Calculated properties

We ran GGA-PBEsol on randomly distributed O interstitials in titanium disilicide (space group Cmcm, #63) (12.1 per 100 lattice sites, begun on the site that a later DFT search found) and found that its typical nearest-neighbour O–O separation is 3.32 Å, its typical interatomic distance from oxygen to the closest titanium atom is 2.11 Å, its typical interatomic distance from oxygen to the closest silicon atom is 1.73 Å, its typical nearest-neighbour Ti–Ti separation is 3.27 Å, its typical interatomic distance from titanium to the closest silicon atom is 2.53 Å and its typical nearest-neighbour Si–Si separation is 2.40 Å.